Calculated properties

When Sc on Sn's site in rutile SnO2 (P42/mnm) (charge -1, atom: Sn with 6 O at 2.04 to 2.08 Å, 3.2 Å from the defect) is calculated with HSE06 ΔSCF on r²SCAN geometries (remark: such values missed their lab check, which had only other elements), the core-level Sn 3d binding-energy shift (relative to the perfect crystal) is -0.49 eV.

When the complex formed by the indium vacancy and a tin atom occupying an indium lattice site (V_In–Sn_In) in GaInO4Zn (P2/m) (Ga and Zn ordered in rows, charge -2, on the In site with 6 O at 2.15 to 2.21 Å and the In site with 6 O at 2.17 to 2.23 Å, atom: Sn with 6 O at 1.99 to 2.19 Å, part of the defect) is calculated with r²SCAN ΔSCF (remark: such values missed their lab check, which had only other elements), the core-level Sn 3d binding-energy shift (relative to Sn on Ga's site at charge +1) is -1.44 eV, the initial-state part of the Sn 3d shift (relative to Sn on Ga's site at charge +1) is -1.44 eV and the final-state (screening) part of the Sn 3d shift (relative to Sn on Ga's site at charge +1) is 0.00 eV.

When Sn on Si's site next to interstitial Na in diamond cubic Si (Fd-3m) (charge +1, atom: Sn with 4 Si at 2.52 to 2.62 Å and 1 Na at 2.83 Å, part of the defect) is calculated with HSE06 ΔSCF on r²SCAN geometries (remark: such values missed their lab check, which had only other elements; one k-point can split like atoms by about 0.3 eV), the core-level Sn 3d binding-energy shift (relative to Sn on Si's site at charge 0) is 0.40 eV.

We ran PBEsol ΔSCF on r²SCAN geometries on a tin atom occupying a magnesium lattice site (Sn_Mg) in MgO (Fm-3m) (charge 0, atom: Sn with 6 O at 2.30 to 2.31 Å, part of the defect) (remark: such values missed their lab check, which had only other elements) and found that its core-level Sn 3d binding-energy shift (relative to Sn on Mg's site at charge +2) is -2.58 eV.

We ran PBEsol ΔSCF on r²SCAN geometries on the complex formed by tin at a substitutional site and nitrogen at a substitutional site (Sn_Ge–N_Ge) in Ge-I (at the measured lattice, charge -1, atom: Sn with 1 N at 2.14 Å and 3 Ge at 2.66 Å, part of the defect) (remark: such values missed their lab check, which had only other elements; one k-point can split like atoms by about 0.3 eV; less sure, as charge may have moved towards the hole) and found that its core-level Sn 3d binding-energy shift (relative to Sn on Ge's site at charge 0) is 0.10 eV.

When Si on Zn's site next to Sn on Zn's site in wurtzite ZnO (P63mc) (charge +2, atom: Sn with 4 O at 2.10 to 2.58 Å, part of the defect) is calculated with PBEsol ΔSCF on r²SCAN geometries (remark: such values missed their lab check, which had only other elements), the core-level Sn 3d binding-energy shift (relative to Sn on Zn's site at charge +2) is -1.27 eV.

We ran r²SCAN ΔSCF on the complex formed by the lithium interstitial and a tin atom occupying a silicon lattice site (Li_i–Sn_Si) in quartz (O2Si) (P3_221) (charge +1, atom: Sn with 4 O at 1.89 to 1.96 Å, part of the defect) (remark: such values missed their lab check, which had only other elements) and found that its core-level Sn 3d binding-energy shift (relative to Sn on Si's site at charge 0) is 1.22 eV, its initial-state part of the Sn 3d shift (relative to Sn on Si's site at charge 0) is 1.27 eV and its final-state (screening) part of the Sn 3d shift (relative to Sn on Si's site at charge 0) is -0.05 eV.

When an oxygen divacancy (V_O–V_O) in α-OSn (P4/nmm) (charge +2, atom: Sn with 2 O at 2.18 to 2.20 Å, 2.1 Å from the defect) is calculated with PBEsol ΔSCF on r²SCAN geometries (remark: such values missed their lab check, which had only other elements; less sure, as charge may have moved towards the hole), the core-level Sn 3d binding-energy shift (relative to the perfect crystal) is -0.21 eV.